Computed values

We ran DFT (r2SCAN) on Zr3O3N2 [Cm] (at 600 K) and found that its lattice thermal conductivity along the a axis is 5.1 W/mK, its lattice contribution to the b-axis thermal conductivity is 7.0 W/mK and its lattice thermal conductivity κl in the c direction is 7.4 W/mK. When Ga2Se2S [Cc] (at 300 K) is calculated with DFT (r2SCAN), the lattice thermal conductivity along the a axis is 3.8 W/mK, the lattice contribution to the b-axis thermal conductivity is 3.3 W/mK and the lattice thermal conductivity κl in the c direction is 5.3 W/mK.